r2SCAN run on AuNiCa2 in P-1 finished: formation energy per atom = -0.44 eV per atom
r2SCAN run on Ti26IrN27 in Fm-3m, no spin finished: formation energy per atom = -1.82 eV per atom
r²SCAN+rVV10 run on InYS2 in R-3m finished: formation energy per atom = -1.63 eV per atom
r2SCAN run on BeB10C4 in C2 finished: formation energy per atom = 0.00 eV per atom
r²SCAN+rVV10 run on N3S4O2F in P21/c finished: formation energy per atom = -0.28 eV per atom
r²SCANh run on Ta14UPtAg16O48 in R-3 finished: formation energy per atom = -2.16 eV per atom
HSE06 run on ZnMg3O4 in Cmmm finished: formation energy per atom = -2.46 eV per atom
r2SCAN run on AlCoLa in Pnma finished: formation energy per atom = -0.23 eV per atom